Simulation summary

TaGa2Al in I-4m2 / SevenNet-l3i5 (machine-learned potential) / ΔEf: -0.27 eV/atom
8H-ZnS in P63mc, -3.6% biaxial strain in the (10-10) plane / GGA-PBEsol / strain energy: 22.07 meV per atom / average in-plane normal stress (+ tensile, − compressive): -5.192 GPa
Zr2VFe3 in R-3m, at a pressure of 12 GPa / GGA-PBEsol / V/N: 13.2 A^3/atom
MgTiSiO5 in Cc / TASK / calculated E_gap: 3.99 eV
InAl2P2As in P3m1, constrained to the GaAl2P2As lattice / r²SCAN / calculated Eg^dir: 2.586 eV
Ni9Ga2Ge in P-3m1 / r²SCAN / calculated density: 9.259 g/cm^3 / mean NN distance: 2.494 Å / lattice constant a: 5.003 Å / c: 6.125 Å / mean interatomic distance between germanium and its 12 nearest neighbouring atoms: 2.499 Å / mean interatomic distance between gallium and its 12 nearest neighbouring atoms: 2.502 Å
LaCuP in I41md, constrained to the LaRhP lattice / GGA-PBEsol / ρab (phonon-limited, 300 K): 67.75 micro-ohm cm / 300 K lattice-scattering resistivity along c: 88.48 micro-ohm cm / EPC constant λ: 0.515 / electronic mean free path at T = 300 K: 3.160 nm
MnZn3Te4 in P-42m, +0.8% (110) biaxial strain / HSE / Γ-point frequency of the computational cell's topmost phonon branch: 207.3 1/cm / largest local magnetic moment (spin contribution): 4.611 μB / strain energy: 0.997 meV per atom / average in-plane normal stress (+ tensile, − compressive): 0.663 GPa